Simulation summary

Compound, System, Functional, Remark, Result
gaseous PHCl, name: chlorohydridophosphorus, ωB97M-V//ωB97X-D3(BJ), not checked against measurements, first vertical ionization energy 9.09 eV; AIE 8.96 eV; vertical electron affinity 1.30 eV; AEA 1.46 eV; vertical photodetachment energy of the anion 1.58 eV
gaseous ZrF4(NMe3), name: tetrafluoro(trimethylamine)zirconium, B2GP-PLYP-D3(BJ)//ωB97X-D3(BJ), not checked against measurements, first vertical ionization energy 10.71 eV; adiabatic IE to a weakly bound cationic complex of fragments 8.70 eV
gaseous Si(O)MeF, name: fluoro(methyl)oxosilicon, PBE0-D3(BJ)//ωB97X-D3(BJ), not checked against measurements, first vertical ionization energy 10.87 eV; AIE 10.33 eV; AEA 0.85 eV; vertical photodetachment energy of the anion 1.90 eV
gaseous FeCpH, name: (cyclopentadienyl)hydridoiron, B2GP-PLYP-D3(BJ)//ωB97X-D3(BJ), not checked against measurements, first vertical ionization energy 8.18 eV; adiabatic IP (cation undergoes rearrangement) 7.56 eV; vertical electron affinity 0.87 eV; AEA 0.89 eV; vertical photodetachment energy of the anion 0.87 eV
gaseous RuFCl3, name: trichlorofluororuthenium, CCSD(T)//ωB97X-D3(BJ), not checked against measurements; a ground state's spin is unsure, first vertical ionization energy 9.89 eV; AIE 9.87 eV; vertical electron affinity 2.88 eV; AEA 4.46 eV
gaseous AlH2(NHMe), name: dihydrido(methylamido)aluminium, B2GP-PLYP-D3(BJ)//ωB97X-D3(BJ), -, first vertical ionization energy 9.14 eV
gaseous SiF3(SH), name: trifluoro(sulfanyl)silane, r2SCAN-D4//ωB97X-D3(BJ), not checked against measurements, first vertical ionization energy 11.02 eV; AIE 10.52 eV; AEA to a weakly bound anionic complex of fragments 0.24 eV; vertical detachment energy (VDE) of the anion as a loosely bound fragment complex 3.24 eV
gaseous WH5, name: tungsten pentahydride, ωB97M-V//ωB97X-D3(BJ), not checked against measurements, first vertical ionization energy 8.73 eV; adiabatic IP (cation undergoes rearrangement) 8.51 eV; vertical electron affinity 0.96 eV; AEA 1.49 eV; vertical photodetachment energy of the anion 2.67 eV
gaseous ZrBr2, name: zirconium dibromide, ωB97M-V//ωB97X-D3(BJ), "not a one-electron transition, so may not be a spectrum's first strong band", first vertical ionization energy 7.39 eV
gaseous TiMe4, name: tetramethyltitanium, CCSD(T)//ωB97X-D3(BJ), not checked against measurements, first vertical ionization energy 9.53 eV; adiabatic IP (cation undergoes rearrangement) 7.29 eV; vertical electron affinity 0.17 eV; AEA 0.72 eV; vertical photodetachment energy of the anion 1.04 eV
gaseous IrO2, name: iridium dioxide, PBE0-D3(BJ)//ωB97X-D3(BJ), not checked against measurements, first vertical ionization energy 11.00 eV; AIE 10.57 eV; vertical electron affinity 3.41 eV; AEA 3.46 eV; vertical photodetachment energy of the anion 3.52 eV
gaseous Ru(allyl)Br(CO)3, name: (allyl)bromotricarbonylruthenium, ωB97M-V//ωB97X-D3(BJ), not checked against measurements, first vertical ionization energy 8.82 eV; AIE 8.28 eV; AEA (anion rearranges) 1.07 eV; vertical detachment energy of the rearranged anion 2.66 eV
gaseous ZrCpCl, name: chloro(cyclopentadienyl)zirconium, CCSD(T)//ωB97X-D3(BJ), not checked against measurements, first vertical ionization energy 6.42 eV; AIE 6.39 eV; vertical electron affinity 0.70 eV
gaseous SbHF2, name: difluorohydridoantimony, ωB97M-V//ωB97X-D3(BJ), not checked against measurements, first vertical ionization energy 10.89 eV; adiabatic IP (cation undergoes rearrangement) 9.20 eV; AEA 1.11 eV; vertical photodetachment energy of the anion 2.87 eV
gaseous HfCl3(NEt2), name: trichloro(diethylamido)hafnium, PBE0-D3(BJ)//ωB97X-D3(BJ), not checked against measurements, first vertical ionization energy 8.77 eV; AIE 8.19 eV; AEA 0.62 eV; vertical photodetachment energy of the anion 1.58 eV
gaseous WHF4, name: tetrafluorohydridotungsten, CCSD(T)//ωB97X-D3(BJ), not checked against measurements, first vertical ionization energy 9.52 eV; AIE 8.98 eV; vertical electron affinity 1.61 eV; AEA 2.40 eV; vertical photodetachment energy of the anion 2.92 eV
gaseous Ir(PMe3), name: (trimethylphosphine)iridium, B2GP-PLYP-D3(BJ)//ωB97X-D3(BJ), not checked against measurements, first vertical ionization energy 6.94 eV; AIE 6.78 eV
gaseous BH(PH3), name: hydrido(phosphine)boron, r2SCAN-D4//ωB97X-D3(BJ), not checked against measurements, first vertical ionization energy 7.52 eV; AIE 7.26 eV; vertical electron affinity 0.01 eV; AEA 0.38 eV; vertical photodetachment energy of the anion 0.55 eV
gaseous BH2(NMe3), name: dihydrido(trimethylamine)boron, ωB97M-V//ωB97X-D3(BJ), not checked against measurements, first vertical ionization energy 5.61 eV; AIE 5.05 eV
gaseous Ni(OH), name: hydroxonickel, ωB97M-V//ωB97X-D3(BJ), not checked against measurements, first vertical ionization energy 8.47 eV; AIE 8.36 eV; vertical electron affinity 0.93 eV
gaseous Ta(OH)4, name: tetrahydroxotantalum, CCSD(T)//ωB97X-D3(BJ), not checked against measurements, first vertical ionization energy 6.81 eV; AIE 5.19 eV; AEA 0.93 eV; vertical photodetachment energy of the anion 1.46 eV
gaseous SiEt2Cl2, name: dichlorodiethylsilane, PBE0-D3(BJ)//ωB97X-D3(BJ), not checked against measurements, first vertical ionization energy 9.95 eV; AIE 9.36 eV
gaseous RhCl(PF3), name: chloro(trifluorophosphine)rhodium, B2GP-PLYP-D3(BJ)//ωB97X-D3(BJ), not checked against measurements; a ground state's spin is unsure, first vertical ionization energy 9.77 eV; AIE 8.72 eV; vertical electron affinity 2.94 eV; AEA 3.29 eV
gaseous WO2(OH)(OtBu), name: (tert-butoxo)(hydroxo)dioxotungsten, PBE0-D3(BJ)//ωB97X-D3(BJ), not checked against measurements, first vertical ionization energy 10.43 eV; AIE 9.76 eV; AEA 0.90 eV; vertical photodetachment energy of the anion 2.31 eV